Compound; Space group; Theory; Remark; Result
Pb₃Si₄; R-3m; DFT (PBEsol); without LO-TO splitting; highest Γ-point phonon frequency 432 1/cm
Sc4InAl; P-6m2; r2SCAN meta-GGA; without LO-TO splitting; highest Γ-point phonon frequency 286 1/cm
Ta₂CaO₆; P4/mmm; SOGGA; without LO-TO splitting; highest Γ-point phonon frequency 919 1/cm
Ga₄BP₅; R3m; PET-OMAD-S (machine-learned potential); -; bulk modulus K 89 GPa
AlGa₃PAs₃; Pmm2; evGW@r²SCAN; -; calculated minimum direct band gap 2.045 eV
Al₅RuTaTi; P4/mmm; HSE06 hybrid DFT; -; near-Fermi-level density of states (DOS, window half-width ≈ 0.2 eV) 0.520 states/eV per atom
Heusler InAu₂Zr; -; SCAN; doubtful; average electron speed at the Fermi level 7.785 10⁵ m/s
Ti₂PSe₂; C2/m; PBEsol+DMFT; -; calculated band gap 0.0 eV